Computed values

Task: estimate the DFT (PBEsol) result for B20 PdAl ((001) plane strained biaxially by +1%).
Answer: volume 14.4 Å³ per atom

Q: What does r2SCAN meta-GGA give for MnRe3Ga4Si4 (I4mm)?
A: The lattice constant a is 4.469 Å, the lattice constant c is 15.98 Å, the density is 10.46 g/cm³, the mean distance to the nearest neighbour is 2.528 Å, the shortest distance from Ga to its first shell of neighbours is 2.576 Å and the longest distance from Ga to its first shell of neighbours is 3.160 Å.

Q: What does PET-MAD-S 1.6 (machine-learned potential) give for GeSiO4 (Cmmm) ((001) plane strained biaxially by -1%)?
A: The volume is 8.4 Å³ per atom.

Q: What does PET-OMat-S (machine-learned potential) give for Sc4Au3In (R-3m) (pressure: 1.5 GPa) (remark: without LO-TO splitting)?
A: The highest zone-center phonon is 214 cm⁻¹.

Task: estimate the MS2 result for RuGa2 (Fddd) (pressure: 3 GPa).
Answer: computed smallest direct gap 1.160 eV

Q: What does DFT (PBEsol) give for LaScP2 (P4/mmm)?
A: The elastic constant C33 is 194.4 GPa, the elastic constant C44 is 37.66 GPa, the Drude plasma energy (mean over directions) is 1.712 eV, the Drude plasma energy (in the basal plane) is 1.547 eV, the Drude plasma energy (along c) is 2.003 eV and the resistivity times mean free path, ρλ (mean over directions) is 78.09 10⁻¹⁶ Ω m².

Q: What does r2SCAN meta-GGA give for roquesite (CuInS2) ((001) plane strained biaxially by +1%)?
A: The energy relative to the unstrained cell is 0.938 meV/atom and the mean in-plane stress, positive in tension is 0.707 GPa.

Experimentally, V2O5 (Pmmn) at ambient pressure has a band gap of 2.3 eV.
Q: What does evGW0@r2SCAN give for V2O5 (P-1) (pressure: 3 GPa)?
A: The computed band gap is 3.59 eV.